Calculated properties

[LDA] tin silicide (Sn₇Si) (space group #156), -1.5% biaxial strain in the (0001) plane: energy relative to the unstrained cell = 5.287 meV/atom, mean in-plane stress, positive in tension = -1.866 GPa
[MACE-MPA-0 (machine-learned potential)] calcium lead zirconium oxide (CaPbZr₂O₆) (space group #123): lowest optical phonon at the zone centre (negative if imaginary) = -152.8 cm⁻¹
[SCC-DFTB (tight binding)] hcp silver (remark: without LO-TO splitting): highest zone-center phonon frequency = 106 cm⁻¹
[MACE-MPA-0+D3(BJ) (machine-learned potential)] cadmium mercury telluride (Cd₄HgTe₅) (space group #8): formation energy = -0.30 eV per atom
[PBEsol] B1-MoN (space group Fm-3m): density of states within about 0.2 eV of the Fermi level = 0.808 states/eV per atom, mean Fermi velocity = 6.282 10⁵ m/s, energy relative to the P63mc structure = 402.2 meV/atom
[LAK] PbZrO₃ (lead zirconate) (space group #38): calculated band gap = 3.27 eV
[PBE0] SiGe (space group #40), -1.6% uniaxial strain along [100]: calculated band gap = 1.51 eV [observed: Si0.5Ge0.5 (alloy, amorphous): optical gap = 1.43 eV (film, hydrogenated a-Si,Ge:H, about 50 at.% Ge, magnetron sputtered, Tauc plot)]
[vdW-DF2] vanadium platinum telluride (VPtTe₄) (space group #12): net magnetic moment = 0.26 μB per atom
[PET-MAD-S 1.6 (machine-learned potential)] Al2NP (space group P4/mmm): formation energy = -0.28 eV per atom
[PBEsol] tantalum tungsten carbide (Ta₂WC₃) (space group #12), at 10 GPa: lattice constant a = 13.46 Å, lattice constant b = 3.093 Å, lattice constant c = 6.167 Å, density = 15.46 g/cm³, mean distance to the nearest neighbour = 2.175 Å, shortest distance from W to its first shell of neighbours = 2.172 Å
[HSE06] tetragonal perovskite barium titanate, -0.5% uniaxial strain along [001]: calculated band gap = 3.29 eV [observed: unstrained BaTiO3 (perovskite, P4mm): band gap = 3.3 eV (approximate)]
[PBEsol] lithium iron cobalt oxide (Li₂FeCoO₄) (space group #10) (remark: doubtful): net magnetic moment = 0.58 μB per atom